Formula; Space group; Theory; Remark; Highest optical phonon frequency at Γ [cm^-1]
BaAg2Br8; I422; PBEsol; without LO-TO splitting; 215